DFT results

When Sc on Ga's site next to interstitial N in wurtzite GaN [P63mc] (charge -1, C1 symmetry) is calculated with HSE06 at r²SCAN's lattice (remark: the structure may be metastable in r2SCAN), the d(N–N) at the defect is 1.437 Å.

We ran GGA-PBEsol on the N_B–Mg_B complex in hexagonal BN (charge state +1, C1 symmetry, experimental lattice parameters) and found that its shortest N–N bond length at the defect is 1.278 Å.